First-principles data

Formula  Space group  Functional  Magnetic moment [μB/atom]
TaNbTe<sub>4</sub>  P1  r2SCAN+D4  0.00
Sc<sub>8</sub>Te  I4/mmm  r²SCAN  0.03
KInO<sub>2</sub>  R-3m  r2SCAN+rVV10  0.00
MgZn<sub>2</sub>S<sub>3</sub>  Cmc2<sub>1</sub>  r2SCAN+rVV10  0.00
HgInPSe  R3m  r²SCAN  0.00
LiNiSbO4  Imma  HSE06  0.00
sylvanite AgAuTe<sub>4</sub>  -  r²SCAN  0.00
rock-salt LaAs  Fm-3m  r2SCAN+rVV10  0.00